First-principles data

We ran DFT (r2SCAN) on tetragonal WNi9Ga2 (space group P4/mmm) and found that its imaginary part of the interband dielectric function at 0.5 eV is 52, its imaginary part of the interband dielectric function at 0.75 eV is 57, its imaginary part of the interband dielectric function at 1 eV is 67, its imaginary part of the interband dielectric function at 1.25 eV is 72, its imaginary part of the interband dielectric function at 1.5 eV is 52 and its imaginary part of the interband dielectric function at 2 eV is 29.

When tetragonal Zr3Pd2Al (space group P4/mmm) is calculated with DFT (r2SCAN), the imaginary part of the interband dielectric function at 0.5 eV is 73, the imaginary part of the interband dielectric function at 0.75 eV is 64, the imaginary part of the interband dielectric function at 1 eV is 40, the imaginary part of the interband dielectric function at 1.25 eV is 25, the imaginary part of the interband dielectric function at 1.5 eV is 25 and the imaginary part of the interband dielectric function at 2 eV is 16.

When Ni4AuZn3 (space group Pmma) is calculated with DFT (r2SCAN), the imaginary part of the interband dielectric function at 3 eV is 10 and the imaginary part of the interband dielectric function at 5 eV is 6.2.

When tetragonal LaCoRuGa2 (space group I-4m2) is calculated with DFT (r2SCAN), the imaginary part of the interband dielectric function at 0.5 eV is 63, the imaginary part of the interband dielectric function at 0.75 eV is 56, the imaginary part of the interband dielectric function at 1 eV is 37, the imaginary part of the interband dielectric function at 1.25 eV is 34, the imaginary part of the interband dielectric function at 1.5 eV is 29 and the imaginary part of the interband dielectric function at 2 eV is 16.

When Au2InBi (space group Pm) is calculated with DFT (r2SCAN), the imaginary part of the interband dielectric function at 3 eV is 9.3 and the imaginary part of the interband dielectric function at 5 eV is 4.2.

When rhombohedral Sc3Hf5As8 (space group R-3m) is calculated with DFT (r2SCAN), the imaginary part of the interband dielectric function at 0.5 eV is 26, the imaginary part of the interband dielectric function at 0.75 eV is 10, the imaginary part of the interband dielectric function at 1 eV is 7.1, the imaginary part of the interband dielectric function at 1.25 eV is 6.5, the imaginary part of the interband dielectric function at 1.5 eV is 6.5 and the imaginary part of the interband dielectric function at 2 eV is 8.6.

We ran DFT (r2SCAN) on tetragonal ordered Hf0.5Zr1.5Ag (space group P4mm) and found that its imaginary part of the interband dielectric function at 0.5 eV is 37, its imaginary part of the interband dielectric function at 0.75 eV is 42, its imaginary part of the interband dielectric function at 1 eV is 32, its imaginary part of the interband dielectric function at 1.25 eV is 27, its imaginary part of the interband dielectric function at 1.5 eV is 31 and its imaginary part of the interband dielectric function at 2 eV is 24.

We ran DFT (r2SCAN) on orthorhombic Ba2NiSn3 (space group Fmmm) and found that its imaginary part of the interband dielectric function at 3 eV is 9.3 and its imaginary part of the interband dielectric function at 5 eV is 6.3.

When tetragonal La4CoSb2 (space group I4/mmm) is calculated with r2SCAN+rVV10, the imaginary part of the interband dielectric function at 0.5 eV is 42, the imaginary part of the interband dielectric function at 0.75 eV is 25, the imaginary part of the interband dielectric function at 1 eV is 21, the imaginary part of the interband dielectric function at 1.25 eV is 15, the imaginary part of the interband dielectric function at 1.5 eV is 14 and the imaginary part of the interband dielectric function at 2 eV is 12.

When SmRhSn (space group P-62m) is calculated with DFT (r2SCAN), the imaginary part of the interband dielectric function at 3 eV is 15 and the imaginary part of the interband dielectric function at 5 eV is 8.8.

When La4SiTe2S (space group P2/m) is calculated with r2SCAN+rVV10, the imaginary part of the interband dielectric function at 3 eV is 6.9 and the imaginary part of the interband dielectric function at 5 eV is 8.3.

When orthorhombic Sr4Pd3Cu (space group Pmm2) is calculated with DFT (r2SCAN), the imaginary part of the interband dielectric function at 3 eV is 7.5 and the imaginary part of the interband dielectric function at 5 eV is 3.5.